Computed values

Q: What does DFT-r2SCAN give for Nb2V3B6 (space group Cmmm)?
A: The mean atomic volume is 9.6 Å^3/atom.

Task: estimate the r²SCAN+rVV10 result for Rb2US2Br2 (space group I4/mmm).
Answer: mean atomic volume 34.3 Å^3/atom

Task: estimate the r²SCAN+rVV10 result for trigonal Cs3Cu2CdBr9 (space group P-3m1).
Answer: mean atomic volume 29.3 Å^3/atom

Task: estimate the DFT-r2SCAN result for hexagonal Y10PdAl3 (space group P63/mmc).
Answer: mean atomic volume 28.0 Å^3/atom

Q: What does r²SCAN+rVV10 give for monoclinic RbTl2UTe4 (space group P2/m)?
A: The mean atomic volume is 37.1 Å^3/atom.

Q: What does DFT-r2SCAN give for filled skutterudite YbCo4P12?
A: The mean atomic volume is 13.7 Å^3/atom.

Q: What does DFT-r2SCAN give for triclinic CuRuO3F (space group P-1)?
A: The mean atomic volume is 11.4 Å^3/atom.

Q: What does DFT-r2SCAN give for Mg2AuIn (space group P4/mmm)?
A: The mean atomic volume is 20.1 Å^3/atom.

Task: estimate the DFT-r2SCAN result for tetragonal RuRh2Pt (space group I4/mmm).
Answer: mean atomic volume 14.0 Å^3/atom

Task: estimate the r²SCAN+U result for orthorhombic Na2ZnCoF7 (space group Imma).
Answer: mean atomic volume 12.4 Å^3/atom

Q: What does DFT-r2SCAN give for tetragonal W2Ru5GaB2 (space group P4/mbm)?
A: The mean atomic volume is 12.4 Å^3/atom.

Task: estimate the DFT-r2SCAN result for tetragonal CsCoOsP2 (space group I-4m2).
Answer: mean atomic volume 21.5 Å^3/atom